DFT (PBE) gives the (100) surface of W2MoSi6 (#12) (11.8 Å film) a density of states within about 0.2 eV of the Fermi level of 0.351 states/eV per atom. DFT-LDA predicts that ordered SnSi1.5Ge1.5C (#160) (remark: doubtful) has a density of states within about 0.2 eV of the Fermi level of 0.157 states/eV per atom. DFT (PBE) predicts that the (110) surface of MgSnS2 (P4/mmm) (8.4 Å film) (remark: doubtful) has a density of states within about 0.2 eV of the Fermi level of 0.052 states/eV per atom. WC predicts that a (0001) film of Ti (about 12 Å thick) has a density of states within about 0.2 eV of the Fermi level of 1.410 states/eV per atom. WC gives the (110) surface of Ta2NbIr (#225) (9.0 Å film) a density of states within about 0.2 eV of the Fermi level of 0.796 states/eV per atom. r2SCAN+rVV10 predicts that the (010) surface of Ni2GeSi (Pmc21) (11.5 Å film) has a density of states within about 0.2 eV of the Fermi level of 0.502 states/eV per atom. PBE+D3(BJ) predicts that a sheet of 6R-TaS2 (#160) (2 layers) has a density of states within about 0.2 eV of the Fermi level of 0.589 states/eV per atom. DFT (r2SCAN) gives the (001) surface of α-Sr2CrO4 (I4/mmm) (19.1 Å film) a density of states within about 0.2 eV of the Fermi level of 0.460 states/eV per atom, a spin polarisation near the Fermi level of 100 % and a largest spin moment on one atom of 2.008 μB. DFT (PBE) gives the (11-20) surface of CoPd (P-6m2) (7.9 Å film) a density of states within about 0.2 eV of the Fermi level of 1.174 states/eV per atom, a spin polarisation near the Fermi level of -79.75 % and a largest spin moment on one atom of 2.038 μB. LDA (VWN) predicts that the (0001) surface of Au3Mg2 (#164) (5.6 Å film) (remark: doubtful) has a density of states within about 0.2 eV of the Fermi level of 0.343 states/eV per atom. DFT (PBE) gives the (001) surface of TaNb2CN2 (#71) (4.7 Å film) (remark: doubtful) a density of states within about 0.2 eV of the Fermi level of 0.483 states/eV per atom. DFT-LDA predicts that the (111) surface of Pd (6.7 Å film) has a density of states within about 0.2 eV of the Fermi level of 2.382 states/eV per atom. DFT (PBEsol) gives the (11-20) surface of ordered WGe0.5Si0.5 (#187) (4.7 Å film) (remark: doubtful) a density of states within about 0.2 eV of the Fermi level of 0.305 states/eV per atom. DFT-LDA gives a (100) film of AgIn (about 7 Å thick (on the ordered crystal's own axes), with Ga for the outermost In) a density of states within about 0.2 eV of the Fermi level of 0.391 states/eV per atom. DFT (PBE) predicts that a (0001) film of TaGe2 (about 11 Å thick, with Si for the outermost Ge) has a density of states within about 0.2 eV of the Fermi level of 0.669 states/eV per atom. DFT (PBE) predicts that the (11-20) surface of ScP (#194) (7.4 Å film) has a density of states within about 0.2 eV of the Fermi level of 0.099 states/eV per atom. DFT-LDA gives a (001) film of NiSi (about 8 Å thick, with Al for the outermost Si) (remark: doubtful) a density of states within about 0.2 eV of the Fermi level of 0.353 states/eV per atom. RPBE gives the (001) surface of Co (Fm-3m) (3.5 Å film) a density of states within about 0.2 eV of the Fermi level of 1.064 states/eV per atom, a spin polarisation near the Fermi level of -71.16 % and a largest spin moment on one atom of 1.762 μB. DFT (PBE) predicts that PtNiSi (#216) has a density of states within about 0.2 eV of the Fermi level of 0.547 states/eV per atom and a mean Fermi velocity of 5.405 10⁵ m/s. DFT (PBEsol) gives the (0001) surface of hcp Ni (18.1 Å film) a density of states within about 0.2 eV of the Fermi level of 1.990 states/eV per atom, a spin polarisation near the Fermi level of -82.96 % and a largest spin moment on one atom of 0.663 μB. DFT (PBEsol) gives the (100) surface of IrCo2 (#71) (3.9 Å film) (remark: doubtful) a density of states within about 0.2 eV of the Fermi level of 2.443 states/eV per atom. DFT (PBEsol) predicts that the (111) surface of L12 MgAg3 (7.1 Å film) has a density of states within about 0.2 eV of the Fermi level of 0.448 states/eV per atom. DFT (PBEsol) gives the (110) surface of Cs (Fm-3m) (16.1 Å film) a density of states within about 0.2 eV of the Fermi level of 1.224 states/eV per atom. DFT (PBEsol) gives the (100) surface of SrGa4 (#139) (4.4 Å film) (remark: doubtful) a density of states within about 0.2 eV of the Fermi level of 0.576 states/eV per atom.